ZrTiC2 (space group Fd-3m) | r²SCAN | density ρ 5.83 g/cc | E_hull (compound itself excluded from the hull) 65 meV per atom | E_coh 7.33 eV/atom | density of states at the Fermi level 0.13 per eV per atom